{"formula": "o-HfO₂", "sg": "Pca2₁, orthorhombic", "case": "Si_Hf–C_O center, charge +1, at a 4-fold site of O, C1 symmetry, local vibrational mode: the 3rd highest of 4", "xc": "DFT (r2SCAN)", "remark": "its lab check passed, but had no case like this", "change in harmonic wavenumber when the defect's carbon-12 atom is replaced by carbon-13 [cm⁻¹]": -2.7, "change in harmonic wavenumber when the defect's silicon-28 atom is replaced by silicon-30 [cm⁻¹]": -5.1, "change in harmonic vibrational frequency on ¹⁸O labelling of one ¹⁶O lying 1.66 Å from the Si of the defect [cm⁻¹]": -8.2}
{"formula": "corundum (Al₂O₃)", "case": "Zr_Al–N_O center, charge -1, C1 symmetry, local vibrational mode: the only one", "xc": "DFT (r2SCAN)", "remark": "its lab check passed, but had no case like this; may lie within the host's longitudinal optical band", "harmonic wavenumber shift Δν for ¹⁵N-for-¹⁴N substitution at the defect's nitrogen atom [cm⁻¹]": -19.5}
{"formula": "GaN", "case": "O_N–B_Ga center, charge +1, Cs symmetry, local vibrational mode: the highest of 10", "xc": "DFT (r2SCAN)", "¹¹B→¹⁰B isotope shift of the harmonic frequency for the defect's B atom [cm⁻¹]": 31.1}